With DD-PBE0 on HSE06 geometries, we obtain for a complex of a S-on-O substitution and a W-on-Hf substitution in monoclinic HfO2 in P21/c (charge -1, spin 3/2, on the O site with 3 Hf at a mean 2.08 Å, about C1 symmetry, nucleus: O with 1 W at 2.08 Å and 3 Hf at 2.08 to 2.19 Å, 2.08 Å from the atom with the most spin) an isotropic hyperfine parameter a for ¹⁷O of -0.84 MHz, an electron–nuclear dipolar coupling constant T for ¹⁷O (A∥ = A_iso + 2T) of 1.86 MHz, a ¹⁷O quadrupole coupling constant of -1.37 MHz and a Voronoi spin population of the atom of 0.112 electrons.